Calculated properties

Crystal; Case; Theory; Remark; Ga 1s binding energy shift in the initial-state approximation, relative to the Ga mean in the pristine film [eV]; Ga 1s binding energy shift in the initial-state approximation, relative to the same atom without the defect [eV]
amorphous Ga-Zn oxide (Ga:Zn = 5:1); "Ga atom (bonded to 5 O; 2.03 Å from the defect) at an O vacancy holding one H (charge +1; as H on metal; the missing O was bonded to 3 Ga; nearest metals Ga at 1.8 Å, Ga at 1.8 Å, Ga at 2.0 Å, Zn at 2.9 Å and Ga at 3.0 Å)"; DFT (r2SCAN); "not checked against measurements; a learned potential made the glass; without the cell's charged background, about 0.2 eV higher per unit of positive charge; with the core hole its sign may differ"; 0.23; 0.38
amorphous Ga₂O₃ (a-Ga₂O₃); "Ga atom (bonded to 4 O and 1 H; to 5 O without the defect; 2.08 Å from the defect) at an O vacancy holding one H (charge +1; as H on metal; the missing O was bonded to 3 Ga; nearest metals Ga at 1.9 Å, Ga at 2.1 Å, Ga at 2.1 Å, Ga at 3.0 Å and Ga at 3.2 Å)"; DFT (r2SCAN); "not checked against measurements; a learned potential made the glass; without the cell's charged background, about 0.2 eV higher per unit of positive charge; with the core hole its sign may differ"; 0.11; 0.59
amorphous InGaZnO_x (In/Ga/Zn molar ratio 1/4/1); "Ga atom (bonded to 5 O; 3.36 Å from the defect) at interstitial H (charge +1; as a hydroxyl; nearest metals Zn at 2.5 Å, Ga at 2.6 Å, In at 2.6 Å, Ga at 2.8 Å and Ga at 2.8 Å)"; DFT (r2SCAN); "not checked against measurements; a learned potential made the glass; includes a lasting rearrangement of the glass; without the cell's charged background, about 0.2 eV higher per unit of positive charge; with the core hole its sign may differ"; 0.07; 0.11
amorphous In-Ga-O with In:Ga = 1:5; "Ga atom (bonded to 4 O; 3.32 Å from the defect) at interstitial H (charge +1; as a hydroxyl; nearest metals Ga at 2.4 Å, Ga at 2.5 Å, In at 2.5 Å, Ga at 2.7 Å and Ga at 3.3 Å)"; DFT (r2SCAN); "not checked against measurements; a learned potential made the glass; without the cell's charged background, about 0.2 eV higher per unit of positive charge; with the core hole its sign may differ"; 0.16; -0.05